Calculated properties

Compound & Space group & System & Method & Remark & Result & experiment \\
\hline
IrGe2 & Fm-3m & Sb substituting for Ge, 1 in 16 & GAM & - & density of states within about 0.4 eV of the Fermi level 0.413 states/eV per atom & - \\
Au$_5$Al(10$\bar{1}$0) surface & P$\bar{6}$2m, No. 189 & film thickness 4.3 Å & DFT (PBEsol) & - & surface energy 1.19 J/m² & - \\
CaLaTi$_2$O$_6$ & R32, No. 155 & neutral Ca$_{La}$, simulation box of 40 atoms & PBEsol+DMFT & - & largest lasting moment of a d shell in the paramagnet 0.197 μB; largest instantaneous moment of a d shell 1.248 μB & - \\
1T-HfSe2 & P-3m1 & - & HSE06 hybrid DFT & - & theoretical widest gap near the Fermi level 1.157 eV; theoretical gap between filled and empty levels 1.157 eV & band gap 1.1 eV \\
Sc$_3$In$_3$AlN$_7$ & R3m, No. 160 & neutral V$_{N}$ (site 3 of 7), 42-site supercell, all Δμ = 0 relative to the elemental phases & r²SCAN+SOC & - & formation energy 4.65 eV & - \\
Ag$_6$AsPS$_6$ & R3, No. 146 & - & rSCAN & doubtful: it includes the strain energy of another functional's geometry & energy of mixing from Ag3AsS3 and Ag3PS3 in the R3c structure 0.185 meV/atom & - \\
Ga$_3$AlB$_4$N$_8$ & P3m1, No. 156 & Si$_{B}$ (site 2 of 4), doped with 25% silicon & HSE06 hybrid DFT & doubtful: the moment doesn't fit the electron count, so bands are partly filled on this k-mesh & theoretical widest gap near the Fermi level 2.452 eV; theoretical gap between filled and empty levels 0.000 eV; net spin moment of the cell 0.667 μB; largest spin moment on one atom 0.074 μB & - \\
Mg$_3$CdS$_4$ & P$\bar{4}$3m, No. 215 & Tl$_{Cd}$, 1 in every 8 substituted & DFT (PBEsol) & doubtful: the moment doesn't fit the electron count, so bands are partly filled on this k-mesh & net spin moment of the cell 0.750 μB; largest spin moment on one atom 0.155 μB & - \\